Simulation summary

* InAlP$_2$:Zn (P-4m2, [Zn] = 3.4×10²⁰ cm⁻³, 3.12% of Al sites), neutral dopants arranged periodically in an ordered alloy, fixed undoped r2SCAN cell, without spin-orbit interaction: DFT-r2SCAN (remark: not checked against measurements) E$_c$(0.21 of Γ→Z) − E$_{CBM}$ in the undoped host 0.134 eV, variation with doping of E$_c$ − E$_{CBM}$ for the valley at 0.21 of the way from Γ to Z -0.007 eV, conduction valley energy at R relative to the CB edge, undoped host 0.267 eV, doping-induced change in the separation of the R conduction valley from the CB minimum -0.013 eV